First-principles data

[PBEsol] wurtzite Al0.67Sc0.33N with B on 8.33% of the cation sites, (0001) film at +3% biaxial strain, one quasi-random Al28Sc16B4N48 cell (remark: the same calculation in HSE06 missed its lab check): theoretical band gap (counting any defect levels) = 1.97 eV
[HSE06 + Boltzmann transport with a constant mean free path] YWC₂ (space group Pnma, no. 62), r2SCAN structure, axes b < a < c (remark: not checked against measurements): transverse orbital magnetoresistance Δρ/ρ at Bλ = 100 T nm (averaged over three axes) = 2.3 %, transverse orbital magnetoresistance Δρ/ρ at Bλ = 1000 T nm (averaged over three axes) = 56 %, orbital magnetoresistance with field parallel to current (average of three axes, B times mean free path = 100 T nm) = 0.99 %, orbital magnetoresistance with field parallel to current (average of three axes, B times mean free path = 1000 T nm) = 18 %
[r²SCAN on r²SCAN+rVV10 geometries] Ru(0001) with 1 ML of H in fcc sites, surface Ru atom (bonded to 2 H and 9 Ru; level with the adsorbate-free surface's top heavy atom; one of 3 alike) beside reacted atomic F (turned into HF (with H from the slab, with no bond to the surface)), coverage 0.99 per nm² (remark: other products may be lower): ground-state QTAIM charge of Ru = 0.10 e, net Bader charge of the core-ionized ruthenium atom, core-hole charge included = -0.20 e
[r2SCAN] Na substituted at the Ti position in non-crystalline TiSi, mean over sites (remark: not checked against measurements; a learned potential made the glass; only 1 site gave a value; sites were chosen for an easy hop of the host's atom): ΔQ relative to Ti self-diffusion (ΔE_m − E_b, vacancy mechanism, E_b > 0 for attraction) = -0.90 eV
[DD-PBE0 on HSE06 geometries] gallium nitride, F_{N}-V_{Ga} pair, charge +1, spin 1, about Cs symmetry, nucleus: Ga with 4 N at 1.88 to 1.99 Å, 3.29 Å from the atom with the most spin, mean of 2 alike (remark: the ground state is unsure): ⁶⁹Ga quadrupole coupling constant = -21.9 MHz, Voronoi spin population of the atom = -0.002 electrons
[PBEsol] two layers of pseudomorphic Mo on Ta(110) (remark: the added element's arrangement is assumed): E_vac − E_F = 4.49 eV
[rev-vdW-DF2] CO₂* → CO* + O* on the N-terminated ε-TaN(101̄1) surface: stretched C-O bond length in the TS geometry (bond breaking) = 1.81 Å, absolute value of the transition-state imaginary frequency, frozen slab = 225 cm⁻¹, Q_ads^TS (Bader, net) = -1.73 e, zero-point energy correction to the forward activation energy = -0.03 eV
[HSE06] alpha-quartz silica (space group P3₂21, no. 154), C_{Si}-V_{O} pair, charge +1, spin 1/2, about C1 symmetry, nucleus: O with 2 Si at 1.62 Å, 1.62 Å from the atom with the most spin, the lower in isotropic coupling's size of 2 such (remark: this charge is never the stable one): N_p↑ − N_p↓ in the atom's PAW sphere = 0.031 electrons
[ωB97M-V//ωB97X-D3(BJ)] gas-phase dissociative ionization e⁻ + Ru(dmbd)(CO)2 → Ru(CO)2⁺ + dmbd + 2 e⁻, dmbd: 2,3-dimethylbutadiene (remark: not checked against measurements): 0 K thermochemical limit for the reaction = 9.96 eV
[PBE0-D3(BJ)/SMD//B3LYP-D4] aqueous cleavage of the B-O bond of [B(OH)2F-OSiH3]⁻ (a cluster model of borosilicate glass) by H3PO4, 3 further explicit waters, etchant at 1 mol/L, dissociative path (remark: this method missed its lab check): Gibbs free energy barrier at 25 °C (largest rise from the reactants or any preceding minimum) = 36.5 kJ mol⁻¹, log10 k (Eyring, per bond, k in s⁻¹, 25 °C, 1 M etchant) = 6.4
[PBE0-D3(BJ) on r²SCAN+rVV10 geometries] a-SiOCN (11 at.% H, Si₄₀O₄₀N₁₈C₁₀H₁₄ supercell), reaction Si-O + HF → Si-F + H-O of one molecule with one Si-O bond, at one 1.62 Å bond picked as typical, with the attacked Si bonded to 3 O and 1 N, and the leaving O to 2 Si at an angle of 120° to the bond (remark: the same calculation in r2SCAN+rVV10 missed its lab check on reaction energies; the glass is a bond-switching model; the attacked bond doesn't fully break): energy change on reaction, starting from the free gas and the gas-free glass (negative when favoured) = 0.64 eV
[transition-state theory on HSE06-D3(BJ)//r²SCAN+rVV10] Cu₂O(100) with a bridging OH density of 5.6 nm⁻², as a model of the native oxide on Cu, reaction Ru(EtCp)2 → C14H17Ru* + H* (by C-H scission, and then H2O leaves to the gas; Ru(EtCp)2 = bis(ethylcyclopentadienyl)ruthenium) at a full inhibitor layer of (dimethylamino)trimethylsilane (bound by SiMe3(NMe2) + H* → SiC3H9* + C2H7N; 2.8 per nm²), less one molecule per cell,, 1.43 nm² cell, gas at 10 Pa (remark: not checked against measurements; from a constrained structure, not a true saddle; the highest top is that of the by-product's leaving; the true top may be higher; with estimated vibrations): Arrhenius activation energy of the surface reaction starting from the adsorbed state at 250 °C = 1.85 eV, decadic logarithm of the rate coefficient in s⁻¹ for reaction out of the adsorbed state at 250 °C = -4.8, log10 of the reactive uptake coefficient at 250 °C = -14.8
[PW6B95-D3(BJ)//ωB97X-D3(BJ)] the gas-phase reaction Hf(CH3)2Cp2 + Si(NH2)4 → Hf(NHSi(NH2)3)(CH3)Cp2 + CH4, second reactant: a molecular model of an amino group; surface modeled: silicon nitride (remark: not checked against measurements): singlet TS enthalpy relative to isolated reactants (T = 298 K) = 53.5 kJ mol⁻¹
[HSE06 ΔSCF on r²SCAN+rVV10 geometries] bare Si(111), with adatoms and rest atoms (2×2), Cl atom (in Cl3Hf; bonded to Hf; one of 3 alike) of reacted HfCl4 (split into Cl3Hf (on Si) and Cl (on Si)), coverage 0.65 per nm² (remark: its lab check passed, but had no case like this; the real surface's full reconstruction is left out; other products may be lower): Cl 2p3/2 BE (vs. E_vac of the adsorbate-free surface, one-point calibration to experiment) = 203.32 eV
[RPBE//r²SCAN+rVV10] OH-terminated α-Al₂O₃(0001) with a bridging-OH coverage of 15.3 per nm², reaction O-H* + Hf(NEtMe)4 → O-Hf(NEtMe)3* + HNEtMe (first ligand exchange), 1.37 nm² cell (remark: not checked against measurements; includes a rearrangement after desorption; other bonds change too): energy needed to release the adsorbed product into the gas phase = -1.82 eV
[ωB97M-V//ωB97X-D3(BJ)] the gas-phase dissociation InMe(OMe)⁺ → In(OMe)⁺ + CH3 (remark: not checked against measurements): dissociation energy at 0 K = 2.34 eV
[r2SCAN] interstitial Bi in amorphous Pd₇₈Cu₆Si₁₆, relaxed from the largest voids, mean over sites (remark: a learned potential made the glass): Bader effective charge of Bi at the easiest hop's saddle, positive for electron loss = 0.68 e, QTAIM atomic volume of Bi at the saddle point of the hop with the smallest migration barrier = 19.7 Å³, magnetic moment of Bi at the easiest hop's saddle = 0.0 μB, minimum Bi–neighbour separation at the saddle point of the most facile hop = 2.64 Å
[r2SCAN] wurtzite-type Al₀.₇₅Sc₀.₂₅N with gadolinium substituted on 12.5% of the cation sites, stress-free, one quasi-random Al30Sc12Gd6N48 cell, uniform polarization reversal through the layered hexagonal structure (remark: not checked against measurements): ferroelectric switching barrier = 145.2 meV per formula unit, energy of the switched state referenced to the as-built state, dopants staying on the same sites = 9.8 meV per formula unit
[HSE06 on r²SCAN geometries] SiGe (F-43m) with P on 3.7% of the Ge sites (8.7×10²⁰ cm⁻³), ordered alloy, periodic array of neutral dopants, at the undoped r2SCAN lattice, no spin-orbit coupling (remark: not checked against measurements): Fermi energy above the conduction band edge for jellium doping of the pure host to the same electron density = 0.269 eV
[TASK on r²SCAN geometries] heavily sulfur-doped InP (F-43m, 1.2×10²¹ dopant atoms/cm³ on 6.25% of the phosphorus sites), periodic array of neutral dopants, at the undoped r2SCAN+rVV10 lattice, no spin-orbit coupling (remark: the same calculation in HSE06 missed its lab check): theoretical dopant-induced band-gap change ΔE_g between host-derived band edges = -0.096 eV
[r2SCAN] Si dangling bond (backed by two Si and one O) with added H near the interface of HfO2/nitrided SiO2 on Si(001), 0.4 Å into the Si from interface 4, the lower (001) face of Si against SiO2 (remark: one site in one model; a lower structure may be missing; the same calculation in HSE06 missed its lab check): energy change on passivation, with atoms exchanged with H₂ molecules and the Fermi level at the centre of the silicon band gap (negative if energy is released) = -1.33 eV
[LDA on r²SCAN+rVV10 geometries] free-standing (111) slab of polar orthorhombic (Pca21) Hf₀.₅Zr₀.₅O₂ with 5 cation layers, polar axis c, Hf and Zr in alternate planes, with 1 HF taken up on each face per 45 Å² cell (remark: not checked against measurements; includes the effect of the field from its faces' net charge): surface excess energy per unit area relative to the parent crystal and gaseous HF at 0 K, averaged over both sides = 0.724 J m-2, E_form from bulk monoclinic P21/c and free molecular HF at 0 K = 248.4 meV per cation, adsorption energy per HF relative to the bare film (negative if favorable) = -2.454 eV
[r2SCAN] gallium arsenide (space group F4̄3m, no. 216), gallium on the arsenic sublattice at the As-core 90° Shockley partial dislocation, Burgers vector 1/6⟨112⟩, line along ⟨110⟩, glide plane (111), core structure: glide set, with the double-period reconstruction, one defect per 16.0 Å of line (remark: not checked against measurements): +1/0 charge-state transition energy in the bulk crystal, away from the dislocation, referenced to the bulk valence band edge = 0.05 eV, 0/-1 charge-state transition energy in the bulk crystal, away from the dislocation, referenced to the bulk valence band edge = 0.21 eV, -1/-2 charge-state transition energy in the bulk crystal, away from the dislocation, referenced to the bulk valence band edge = 0.52 eV
[r2SCAN] amorphous InGaZnO_x (In/Ga/Zn molar ratio 10/1/1), O atom (bonded to 3 In; 2.93 Å from the defect) at an O vacancy holding one H (charge +1; as H on metal; the missing O was bonded to 3 In and 1 Zn; nearest metals In at 2.1 Å, In at 2.2 Å, Zn at 2.4 Å, In at 2.8 Å and In at 3.4 Å) (remark: not checked against measurements; a learned potential made the glass; without the cell's charged background, about 0.2 eV higher per unit of positive charge; with the core hole its sign may differ): O 1s XPS binding energy shift (initial-state approximation) referenced to the mean of all O sites in the defect-free film = -0.06 eV, defect-induced initial-state shift in the O 1s binding energy of the same atom = -0.06 eV
[r²SCAN+rVV10] NF3 adsorbed on bare Si0.5Ge0.5(100), with buckled dimers (p(2×2)), coverage 0.82 per nm², intact (remark: one random arrangement of the alloy; at best metastable, as a reacted form is lower in r2SCAN+rVV10): d_min(N_ads-Si_surf) = 2.27 Å, largest change in F–N bond distance upon adsorption = -0.014 Å
[ωB97M(2)//PBE0-D3(BJ)] gas-phase reaction TiCl4 + H2O → TiCl3(OH) + HCl (remark: not checked against measurements; the barrier from the reactants' complex may be much higher): one-step activation enthalpy at 298 K relative to the separated reactants = 46.2 kJ mol⁻¹
[PBEsol + Boltzmann transport with a constant mean free path] Pd₅B₂ (space group C2/c, no. 15), r2SCAN structure, axes b < c < a (remark: the same calculation in r2SCAN missed its lab check; a component's sign depends on the scattering that is assumed): direction-averaged initial slope dρ_H/dB of the ordinary Hall resistivity at 295 K (negative if electron-like) = 0.672 ×10⁻¹⁰ m³/C
[transition-state theory on HSE06-D3(BJ)//r²SCAN+rVV10] amorphous Si₃N₄ surface with 4.3 NH₂ nm⁻² and 4.3 NH nm⁻², tricarbonyl(trimethylenemethane)ruthenium adsorbed on a full inhibitor layer of methanesulfonic acid (bound by MeSO3H + NH2* → CH3SO3* + NH3; 3.4 per nm²), less one molecule per cell,, 1.16 nm² cell, gas at 10 Pa (remark: not checked against measurements; one patch of a glass that a learned potential made; the slab has a lower form; with estimated vibrations): log10(equilibrium coverage) of the molecularly adsorbed species at 250 °C, as a fraction of sites and with reactions neglected = -7.6
[DD-PBE0] an interstitial O2 molecule in amorphous In-Ga oxide (In:Ga = 1:1), at a site beside a void where it rests at charge 0 as a triplet O2 molecule, with O bonded to no metal, and O bonded to no metal, Fermi level at the conduction band minimum, against O2 gas (remark: a learned potential made the glass; not checked against measurements, and a related check on crystals missed; without dispersion; one site in one model): ΔE_f (charge 0) = 0.96 eV, ΔE_f (charge -1) = 0.16 eV, ΔE_f (charge -2) = -0.01 eV
[CCSD(T)//ωB97X-D3(BJ)] formation of the SiHI₂⁺/Cl⁻ ion pair in electron collisions with free SiHClI₂ molecules (remark: not checked against measurements): 0 K thermochemical limit for the reaction = 8.26 eV
[rev-vdW-DF2//PBE0-D3(BJ)] the gas-phase reaction WO2Cl → WO2 + Cl: 298 K enthalpy of reaction = 457.6 kJ mol⁻¹
[rev-vdW-DF2//r²SCAN+rVV10] clean (001) surface of C54-type TiSi₂, (ethylcyclopentadienyl)(pyrrolyl)ruthenium adsorbed, 1.57 nm² cell (remark: not checked against measurements; the adsorbed molecule has a nearly broken bond; the slab has a lower form): adsorption energy of the intact molecule, negative when bound = -4.19 eV